Compound & Symmetry & System & Method & Result \\
\hline
β-Si₃N₄ & - & interstitial P (Pᵢ) & DD-RSH-CAM & shortest P–N bond length, q = +3 1.79 Å; shortest P–N bond length, q = +2 1.87 Å; shortest P–N bond length, q = +1 1.86 Å; shortest P–N bond length, q = 0 1.89 Å; shortest P–N bond length, q = -1 1.98 Å; shortest P–Si bond length, q = -3 2.27 Å \\
O2 Zr1 & Pca2₁, no. 29 & W dopant on a Zr site (WZr) & DFT (r2SCAN) & net atomic charge of W from Bader analysis, defect charge state +2 3.15 e; net atomic charge of W from Bader analysis, defect charge state +1 2.84 e; net atomic charge of W from Bader analysis, defect charge state 0 2.47 e; net atomic charge of W from Bader analysis, defect charge state -1 2.07 e; net atomic charge of W from Bader analysis, defect charge state -3 1.37 e; net atomic charge of W from Bader analysis, defect charge state -4 1.13 e \\